We ran MS0 on a neutral gallium antisite on the lanthanum site (14-fold site) in intermetallic La₅Ga₂Sn (space group I4/mcm) (periodic cell with 32 atoms) and found that its density of states within about 0.4 eV of the Fermi level is 0.992 states/eV per atom.
When intermetallic AuAg₄ (space group R3̄m) is calculated with GGA-PBEsol, the formation energy is -0.02 eV/atom.
We ran BLYP on a neutral vacancy on the nitrogen sublattice in LaMgNO (space group Pmc2₁) (periodic cell with 32 atoms) and found that its net spin moment of the cell is 0.999 μB and its largest spin moment on one atom is 0.067 μB.
We ran GGA-PBEsol on the (100) surface of potassium tin bromide (KSnBr₃) (space group Cmcm) (film 4.3 angstroms in thickness) and found that its ionization potential is 5.12 eV.
We ran HSE06 hybrid DFT on the (010) surface of barium gallium tantalum oxide (BaGaTaO₅) (space group C2/c) (film 9.4 angstroms in thickness) and found that its ionization potential is 5.94 eV.
When CrNa₃SiCO₇ (space group P2₁/m) is calculated with AM05, the computed band gap is 1.44 eV.
When intermetallic Hf₃Zr₃CoIn₂ (space group P6̄2m) is calculated with DFT-LDA (remark: doubtful: it includes the strain energy of another functional's geometry), the energy of mixing from Zr6CoIn2 and Hf6CoIn2 in the P-62m structure is 22.54 meV/atom.
We ran r2SCAN meta-GGA on a silver dopant on a tellurium site (site 2 of 5) in gallium telluride (Ga₇Te₁₀) (space group R32) (1 out of 20) and found that its lattice constant a is 14.57 Å, its lattice constant c is 18.04 Å, its mean distance from the doped site to its 2 nearest neighbours is 2.513 Å and its change in volume per atom is 0.406 %.
We ran GGA-PBEsol on a neutral vacancy on the calcium sublattice (site 2 of 2) in intermetallic SrCa₂YPd (space group P4/mmm) (30-atom simulation cell, with respect to the elemental phases) and found that its formation energy is 1.24 eV.
We ran HSE06 hybrid DFT on a neutral vacancy on the oxygen sublattice (site 6 of 9) in lanthanum yttrium scandium oxide (La₂Y₂Sc₂O₉) (space group Cm) (30-atom simulation cell, with respect to the elemental phases) (remark: doubtful: it includes the strain energy of another functional's geometry) and found that its formation energy is 6.26 eV.
When ZrCrMo5P4 (space group Amm2) is calculated with r2SCAN meta-GGA (remark: doubtful), the formation energy is -0.62 eV/atom.
We ran HSE06 hybrid DFT on a neutral vacancy on the zinc sublattice in intermetallic Zr₃PdZn₂ (space group P4/mmm) (24-atom simulation cell, with respect to the elemental phases) (remark: doubtful: it includes the strain energy of another functional's geometry) and found that its formation energy is 1.70 eV.
When Ca2Rh2SiGeN2 (space group P21/m) is calculated with HSE06 hybrid DFT, the computed band gap is 0.00 eV.
When a neutral vacancy on the gallium sublattice (site 1 of 3) in AlGa₅P₂Sb₄ (space group P1) (periodic cell with 24 atoms) is calculated with GGA-PBEsol, the computed widest gap near the Fermi level is 0.263 eV and the computed gap between filled and empty levels is 0.000 eV.
We ran r2SCAN meta-GGA on intermetallic CoPtCu₂ (space group P4mm) and found that its volume is 12.4 Å³/atom.
When a phosphorus dopant on a sulfur site in rubidium silver tantalum sulfide (Rb₂AgTaS₄) (space group P1̄) (1 out of 16) is calculated with r2SCAN meta-GGA, the net spin moment of the cell is 1 μB and the largest spin moment on one atom is 0.397 μB.
We ran MVS on Sc substituting for Ti in TiIrSi (space group Pnma) (1 in 8) and found that its density of states within about 0.4 eV of the Fermi level is 0.550 states/eV per atom.
We ran rMS-RPBEl on Pb₅SSe₃Te (space group I4mm) and found that its hole mass (harmonic mean over directions) is 0.300 m_e.
When the ordered Sr₀.₇₅Ca₀.₂₅S (110) surface (space group P4/mmm) (film 5.9 angstroms in thickness) is calculated with r2SCAN+D3(BJ)-ATM, the ionization potential is 4.79 eV.
When yttrium gallium arsenide (Y₁₀Ga₃As₃) (space group P6̄2m) is calculated with MS2, the density of states within about 0.4 eV of the Fermi level is 0.664 states/eV per atom.
When a neutral La interstitial in La4InGe (space group P21/m) (24-atom cell, from the pure elements) is calculated with r2SCAN+SOC (remark: doubtful: it includes the strain energy of another functional's geometry), the formation energy is 0.73 eV.
When ordered AgCl₀.₅Br₀.₅ (space group I4̄2d) is calculated with GGA-PBEsol, the formation energy is -0.38 eV/atom.
We ran BEEF-vdW on barium platinum silicide (Ba₂PtSi) (space group R3m) and found that its computed band gap is 0.00 eV.
We ran r2SCAN+SOC on a neutral vacancy on the zinc sublattice (next to 4 Te) in Zn₃HgSTe₃ (space group P3m1) (32-atom simulation cell, with respect to the elemental phases) (remark: doubtful: it includes the strain energy of another functional's geometry) and found that its formation energy is 1.66 eV.
When Cl substituting for S in Hf4SeS (space group P-6m2) (1 in 4) is calculated with HSE06 hybrid DFT, the substitution energy is 2.24 eV.
We ran vdW-DF-cx on intermetallic VCo₃ (space group Pm3̄m) and found that its density of states within about 0.4 eV of the Fermi level is 1.028 states/eV per atom.
We ran mBEEF on intermetallic TiFeCoGa (space group F4̄3m) and found that its computed smallest direct gap is 0.353 eV.
When the (010) surface of cesium thallium antimonide (Cs₂TlSb) (space group P2₁/m) (film 7.1 angstroms in thickness) is calculated with r2SCAN meta-GGA, the surface energy is 0.24 J/m2.
We ran GGA-PBEsol on a neutral Mn-on-Zr antisite in MnV2ZrO6 (space group R3) (40-atom cell, from the pure elements) and found that its formation energy is 4.13 eV.
We ran HSE06 hybrid DFT on the (11-20) surface of In2Ga2P3As (space group P3m1) (4.0 Å film) and found that its mean distance to the nearest neighbour is 2.381 Å, its distance between the film's outermost nuclei is 2.850 Å and its shortest distance between two atoms is 2.290 Å.
We ran HSE06 hybrid DFT on As substituting for P in SrRuP2O8 (space group C2/m) (1 in 6) (remark: doubtful) and found that its computed widest gap near the Fermi level is 1.968 eV.
When the intermetallic MgHfZn (100) surface (space group P4/nmm) (film 9.6 angstroms in thickness) is calculated with HSEsol+SOC, the density of states within about 0.2 eV of the Fermi level is 0.461 states/eV per atom.